With PBEsol+DMFT, we obtain for the (110) surface of Mn3Fe4 (space group C2/m) (3.8 Å film) a maximum dynamically screened moment of a d shell in the paramagnetic state of 2.706 μB and a maximum instantaneous local moment of a d shell of 3.119 μB. With PBEsol+DMFT, we obtain for Ca2TiVO6 (space group C2/m, no. 12) a maximum dynamically screened moment of a d shell in the paramagnetic state of 0.893 μB and a maximum instantaneous local moment of a d shell of 1.550 μB. Calculations on Cu replacing Ni (Cu_Ni) (12-fold site) in LaZrNi8B2 (space group P6/mmm, no. 191) (1 in 24) with PBEsol+DMFT yield a maximum dynamically screened moment of a d shell in the paramagnetic state of 0.113 μB and a maximum instantaneous local moment of a d shell of 1.044 μB. Calculations on Pd replacing Ni (Pd_Ni) (site 2 of 4) in IrCo5Ni4 (space group P3m1, no. 156) (25% Pd) with PBEsol+DMFT yield a maximum dynamically screened moment of a d shell in the paramagnetic state of 0.882 μB and a maximum instantaneous local moment of a d shell of 1.652 μB.